Calculated properties

r²SCAN+rVV10 gives the band of the rock of CH3 bonded to Si (the lower in wavenumber of 2 such; 3 modes per cell) at the reacting site after the step SiMe3* → SiMe2* + Me* (earlier: SiMe3(NMe2) dissociates at its bond to NMe2) on bare ruthenium (0001) substrate (1.0 nm² cell) (remark: such values missed their lab check in r2SCAN+rVV10; the product may have lower forms) a lowest harmonic frequency in the band of 686 cm^-1 and an ω_harm (highest mode of the band) of 720 cm^-1.

optB88-vdW on rev-vdW-DF2 geometries predicts that an ordered monolayer of the carboxylic acid C13H26O2 (R-COOH → RCOO* + ½ H2, R = dodecyl) on bare ZrN(100) (4.77 molecules per nm², 1 per cell) (remark: not checked against measurements; noisy by about 0.05 eV) has a work function Φ of the uncoated substrate of 2.71 eV.

r²SCAN on HSE06 geometries predicts that W on Ga's site in wurtzite GaN (space group P63mc) (charge +2, spin 1/2, about Cs symmetry, nucleus: N with 1 W at 1.94 Å and 3 Ga at 2.03 Å, 1.94 Å from the atom with the most spin) (remark: in a test radical the isotropic part was over 25% off the all-electron value) has an a_iso(¹⁴N) of 0.26 MHz and a dipolar hyperfine coupling T of ¹⁴N (A∥ = A_iso + 2T) of 2.50 MHz.

LDA on r²SCAN+rVV10 geometries predicts that a short-circuited capacitor of tetragonal P4mm KNbO3(001) with Ir-terminated IrAl(001) electrodes (16 cation planes thick, ending in NbO2 below and KO above, CsCl-type IrAl strained to fit the film, abrupt single-domain model, polarized toward the top interface) (remark: not checked against measurements; the electrode is strained by up to 6.1%; sensitive to the k-mesh; carriers spilled into the film in r2SCAN+rVV10, so barriers and fields reflect a pinned band edge, not the interface) has a normal component of the electric field within the film (negative if directed against the polarisation) of -1.2 MV/cm.

r²SCAN ΔSCF on r²SCAN+rVV10 geometries predicts that a surface Ti atom (bonded to 5 N, and to N of the adsorbate; 0.2 Å above the adsorbate-free surface's top heavy atom) beside the adsorbed product of the step SiMe3(NHSiMe3) → SiMe3* + NHSiMe3* on bare (100) face of TiN (coverage 0.86 per nm²) (remark: its lab check passed, but had no case like this; the program warned about the relaxation's electronic state; its calibration, in a metal, may not carry over; the product may have lower forms) has a Ti 2p3/2 core-level binding energy (CLBE, Fermi-level reference, aligned to one measured peak) of 455.32 eV.

r²SCAN with a full core hole predicts that an O atom (neighbours Ga at 1.84 Å (which has 4 O), Ga at 1.86 Å (5 O), In at 2.22 Å (6 O)) in a-InGaZnO (In:Ga:Zn = 1:3:2) (defect-free, quenched sample 8, 1 eV broadening, energy scale calibrated to ZnO's measured peak) (remark: such values missed their lab check; a learned potential made the glass) has an O K-edge absorption onset at a cross section of 0.25 Mb of 532.47 eV, a center of mass of the O K-edge XAS spectrum between 528 and 548 eV of 538.81 eV, an O K-edge XAS peak position (1st of 2 peaks) of 534.2 eV and an O K-edge photoabsorption peak location (no. 2 of 2) of 538.3 eV.

PBEsol on HSE06 geometries gives a substitutional vanadium impurity at the Ga site in gallium monoarsenide (charge -1, spin 3/2, about C3v symmetry, nucleus: As with 4 Ga at 2.44 to 2.45 Å, 6.31 Å from the atom with the most spin, mean of 3 alike) a Voronoi spin population of the atom of 0.012 electrons.

DFT-PBEsol gives a random distribution of Pt on the Ni sublattice of nickel disilicide (space group Fm-3m) (12.1 per 100 lattice sites, or 36% of the Ni sites) a closest Pt···Pt contact of 3.86 angstrom, a minimum Pt–Ni nearest-neighbor distance of 3.80 angstrom, a minimum Pt–Si nearest-neighbor distance of 2.43 angstrom, a closest Ni···Ni contact of 3.74 angstrom, a minimum Ni–Si nearest-neighbor distance of 2.31 angstrom and a closest Si···Si contact of 2.49 angstrom.

r²SCAN on r²SCAN+rVV10 geometries gives intact adsorbed tBuCOOH on (0001) surface of β-Si3N4 with NH2 and NH coverages of 6.0 and 6.0 nm⁻² (coverage 0.67 per nm²) an E_vac(with adsorbate) − E_vac(without adsorbate) of 0.41 eV.

ωB97M-V/C-PCM//B3LYP-D4 predicts that aqueous-phase scission of the germanium–oxygen bond in GeH(SiH3)2-OH (a molecular model for SiGe) by H2O2 (whose oxygen–oxygen bond stays intact) (3 further explicit waters, etchant at 1 mol/L, an alternative to the lowest path found, associative path) (remark: this method missed its lab check) has a maximum Gibbs energy rise from the reactants or any minimum to a later transition state at 25 °C of 99.5 kJ mol⁻¹.

r²SCAN with semicore states predicts that an O atom (bonded to 4 Zn at 1.96 to 1.99 Å) in amorphous In-Ga-Zn oxide (In:Ga:Zn = 1:3:6) (defect-free, quenched sample 6) (remark: such values missed their lab check; a learned potential made the glass; the sign means little, as η is near 1) has a ¹⁷O quadrupolar coupling constant C_Q of 1.70 MHz.

HSE06-D3(BJ)//r²SCAN+rVV10 gives the reaction O-H* + GaCl3 → O-GaCl2* + HCl (first ligand exchange) on a-InGaZnO4 (6.9 OH/nm²) (1.16 nm² cell) (remark: r2SCAN+rVV10 missed its lab check on barriers; one patch of a glass that a learned potential made) a forward barrier from the adsorbed state of 1.18 eV, a ΔE‡ relative to separated reactants of -1.06 eV, a reverse barrier, transition-state energy minus that of an intermediate of 0.33 eV and an overall energy barrier including desorption (largest rise from any state to a subsequent one) of 1.32 eV.